Computed values

## gadolinium sesquitelluride [#62]
r2SCAN results
total magnetic moment per atom: 2.80 Bohr magnetons per atom

## potassium chromium disulfide [#164], (10-10)-oriented surface, thickness t = 6.2 Å
SCAN+rVV10 results
total magnetic moment per atom: 0.75 Bohr magnetons per atom

## BeCr2Ru4Sn [#123]
PBEsol results
total magnetic moment per atom: 0.29 Bohr magnetons per atom

## CeAgCd2 [Fm-3m], (110) surface, 5.0 Å film
PBEsol results
total magnetic moment per atom: 0.27 Bohr magnetons per atom

## MnPt2Zn8 [Immm], (010) surface, 10.5 Å film
HISS results
remark: not the ground state
total magnetic moment per atom: 0.39 Bohr magnetons per atom

## Al3FeMn2 [#123]
HLE17 results
total magnetic moment per atom: 1.35 Bohr magnetons per atom

## Fe7Ta6 [#166], (10-11)-oriented surface, thickness t = 12.3 Å
r2SCAN results
total magnetic moment per atom: 1.14 Bohr magnetons per atom

## Co2PtNi4 [Imm2], (010) surface, 3.5 Å film
r2SCAN results
total magnetic moment per atom: 1.10 Bohr magnetons per atom

## Co2Ni2Pt [#166], (10-11)-oriented surface, thickness t = 6.7 Å
LDA results
total magnetic moment per atom: 1.07 Bohr magnetons per atom

## FeMn2Ni [#119], (100)-oriented surface, thickness t = 5.2 Å
SOGGA results
remark: doubtful
total magnetic moment per atom: 0.97 Bohr magnetons per atom

## RhCo5Ni2 [Pmmn], (100) surface, 10.1 Å film
HSE06 results
remark: doubtful: the cells may be in different spin or electronic states, so their differences needn't come from the stated change
total magnetic moment per atom: 1.58 Bohr magnetons per atom

## Mn5B2Ga [I4/mcm]
PBEsol results
total magnetic moment per atom: 0.88 Bohr magnetons per atom

## CrMnPt6 [#123]
LDA results
total magnetic moment per atom: 0.82 Bohr magnetons per atom

## tetragonal CrB [I41/amd], (100) surface, 7.2 Å film
PBEsol results
total magnetic moment per atom: 0.28 Bohr magnetons per atom

## Se8SnV2Zr [#5], 2D sheet, thickness 1 layer
rVV10 results
total magnetic moment per atom: 0.17 Bohr magnetons per atom

## AlMn2O6, (10-10) slab, thickness t ≈ 8 Å (ordered-cell indices), Cr substitution at the outermost Mn sites
PBEsol results
total magnetic moment per atom: 0.22 Bohr magnetons per atom

## NiO4Te [#74], (110)-oriented surface, thickness t = 8.5 Å
TASK results
remark: not the ground state
total magnetic moment per atom: 0.17 Bohr magnetons per atom

## CoGaHfRh [#216]
PBEsol results
total magnetic moment per atom: 0.21 Bohr magnetons per atom

## potassium chromite [#194], (11-20)-oriented surface, thickness t = 7.6 Å
HSEsol results
remark: not the ground state
total magnetic moment per atom: 0.75 Bohr magnetons per atom

## BaCoSi [#129], (100)-oriented surface, thickness t = 5.8 Å
r2SCAN results
total magnetic moment per atom: 0.00 Bohr magnetons per atom

## FeAl [Imma], (110) surface, 9.6 Å film
r2SCAN results
total magnetic moment per atom: 1.22 Bohr magnetons per atom

## KLi2NiO2 [#139]
HISS results
total magnetic moment per atom: 0.17 Bohr magnetons per atom

## Hf5Ru4V [#123], (110)-oriented surface, thickness t = 9.1 Å
HSE06 results
total magnetic moment per atom: 0.19 Bohr magnetons per atom

## C2MnY [#194], (11-20)-oriented surface, thickness t = 6.7 Å
HISS results
total magnetic moment per atom: 0.75 Bohr magnetons per atom